{"formula": "tetragonal EuPb", "sg": "P4/mmm", "xc": "r2SCAN meta-GGA", "calculated density [g/cm³]": 9.58, "cohesive energy Ec [eV/atom]": 3.24, "Fermi-level density of states [per eV per atom]": 0.44}
{"formula": "orthorhombic ZnHf23N12", "sg": "Pmm2", "xc": "r2SCAN meta-GGA", "calculated density [g/cm³]": 13.06, "energy relative to the most stable decomposition products [meV per atom]": 116, "cohesive energy Ec [eV/atom]": 6.96, "Fermi-level density of states [per eV per atom]": 0.36}
{"formula": "trigonal Na6TlSr18Ru5O36", "sg": "P-3", "xc": "r2SCAN meta-GGA", "calculated density [g/cm³]": 5.32, "energy relative to the most stable decomposition products [meV per atom]": 20, "cohesive energy Ec [eV/atom]": 4.99}
{"formula": "Nd3FeO6", "sg": "Cmc21", "xc": "r²SCAN+U", "calculated density [g/cm³]": 6.46, "energy relative to the most stable decomposition products [meV per atom]": 9}
{"formula": "orthorhombic Na2LiRhH4", "sg": "Cmcm", "xc": "r2SCAN meta-GGA", "calculated density [g/cm³]": 2.76, "energy relative to the most stable decomposition products [meV per atom]": 25, "cohesive energy Ec [eV/atom]": 2.68}
{"formula": "Ta12Al8CN3", "sg": "R32", "case": "no spin", "xc": "r2SCAN meta-GGA", "calculated density [g/cm³]": 11.73, "cohesive energy Ec [eV/atom]": 6.77, "Fermi-level density of states [per eV per atom]": 0.47}
{"formula": "cubic ordered Mg0.25Cd0.75Te", "sg": "P-43m", "xc": "r²SCAN+rVV10", "calculated density [g/cm³]": 5.28, "energy relative to the most stable decomposition products [meV per atom]": 2, "cohesive energy Ec [eV/atom]": 2.62}
{"formula": "LaCo5P3", "sg": "Cmcm", "xc": "r2SCAN meta-GGA", "calculated density [g/cm³]": 7.42, "energy relative to the most stable decomposition products [meV per atom]": -5, "cohesive energy Ec [eV/atom]": 4.91, "Fermi-level density of states [per eV per atom]": 0.43, "observed": "density 7.22 g/cm³ (X-ray density, X-ray diffraction)"}